Computed values

Task: estimate the r²SCAN result for Co3PtN (Pm-3m, cubic) (remark: doubtful).
Answer: formation energy -0.06 eV atom⁻¹